Computed values

When Gd2N2O4SiTh in #36 is calculated with DFT-HSE06 (remark: the magnetic order is undecided), the maximum local magnetic moment is 6.87 μ_B, the saturation magnetization is 0.00 T and the energy of the lowest non-ferromagnetic order relative to the ferromagnetic state is 0.0 meV per magnetic atom.
When Tl2Ni3Fe3Te6 in P-6 is calculated with DFT-r2SCAN, the maximum local magnetic moment is 2.96 μ_B, the saturation magnetization is 0.00 T, the magnitude of the spin polarization at the Fermi level is 0.00 % and the energy of the lowest non-ferromagnetic order relative to the ferromagnetic state is -83 meV per magnetic atom.
We ran DFT-r2SCAN on B2CdIr5MgNi in #136 (remark: the magnetic order is undecided) and found that its maximum local magnetic moment is 0.89 μ_B, its saturation magnetization is 0.11 T, its magnitude of the spin polarization at the Fermi level is 9 % and its energy of the lowest non-ferromagnetic order relative to the ferromagnetic state is 2 meV per magnetic atom.
We ran DFT-r2SCAN on Co3Ni2Pd in #12 and found that its maximum local magnetic moment is 1.99 μ_B, its saturation magnetization is 1.26 T, its magnitude of the spin polarization at the Fermi level is 65 % and its energy of the lowest non-ferromagnetic order relative to the ferromagnetic state is 13 meV per magnetic atom.
We ran r2SCAN+rVV10 on CuInS3U in #63 (remark: the magnetic order is undecided) and found that its maximum local magnetic moment is 1.92 μ_B, its saturation magnetization is 0.17 T and its energy of the lowest non-ferromagnetic order relative to the ferromagnetic state is -12 meV per magnetic atom.
When CrO3V in #148 is calculated with DFT-HSE06, the maximum local magnetic moment is 2.43 μ_B, the saturation magnetization is 0.00 T and the energy of the lowest non-ferromagnetic order relative to the ferromagnetic state is -25 meV per magnetic atom.
We ran r2SCAN+rVV10 on Bi3LiZr2 in #115 (remark: the magnetic order is undecided) and found that its maximum local magnetic moment is 0.11 μ_B, its saturation magnetization is 0.03 T, its magnitude of the spin polarization at the Fermi level is 10 % and its energy of the lowest non-ferromagnetic order relative to the ferromagnetic state is 0.0 meV per magnetic atom.
When O6RhTaV in #102 is calculated with r2SCAN+U, the maximum local magnetic moment is 0.85 μ_B, the saturation magnetization is 0.00 T and the energy of the lowest non-ferromagnetic order relative to the ferromagnetic state is -7 meV per magnetic atom.
When ClFe2Th2 in #194 is calculated with DFT-r2SCAN (remark: the magnetic order is undecided), the maximum local magnetic moment is 2.21 μ_B, the saturation magnetization is 0.00 T, the magnitude of the spin polarization at the Fermi level is 0.00 % and the energy of the lowest non-ferromagnetic order relative to the ferromagnetic state is -1 meV per magnetic atom.
When GeMn4S8 in #22 is calculated with DFT-r2SCAN, the maximum local magnetic moment is 3.44 μ_B, the saturation magnetization is 0.00 T and the energy of the lowest non-ferromagnetic order relative to the ferromagnetic state is -54 meV per magnetic atom.
When Mg11Ni24O36V in #65 is calculated with r2SCAN+U, the maximum local magnetic moment is 2.23 μ_B, the saturation magnetization is 0.05 T and the energy of the lowest non-ferromagnetic order relative to the ferromagnetic state is -72 meV per magnetic atom.
When Cs3Mo2O24S6V in #12 is calculated with r2SCAN+U, the maximum local magnetic moment is 1.77 μ_B, the saturation magnetization is 0.00 T and the energy of the lowest non-ferromagnetic order relative to the ferromagnetic state is -2 meV per magnetic atom.